Simulation summary

Compound  System  Functional  Remark  Decadic logarithm of the uptake rate ratio r(Ru(0001))/r(Si₃N₄) at 150 °C  Decadic logarithm of the uptake rate ratio r(Ru(0001))/r(Si₃N₄) at 250 °C  Decadic logarithm of the uptake rate ratio r(Ru(0001))/r(Si₃N₄) at 350 °C
bare Ru(0001) versus amorphous Si3N4 with 4.3 NH2 and 4.3 NH per nm²  initial uptake of tricarbonyl(2,3-dimethylbutadiene)ruthenium after the inhibitor butanal (100 Pa; a full layer wherever it stays), precursor at 10 Pa  transition-state theory on r2SCAN+rVV10 (no better than guessing on published processes)  this method missed its lab check on sticking probabilities; first steps on ideal surfaces, not a film's selectivity; one patch of a glass that a learned potential made; the slab has a lower form; this approach missed its lab check on selectivity; uptake on Ru(0001) may be too high  1.7  0.9  -0.3